Calculated properties

HSE12s run on SmRhP [I41md], on the lattice of LaRhP finished: net magnetic moment μ = 1.70 μB/atom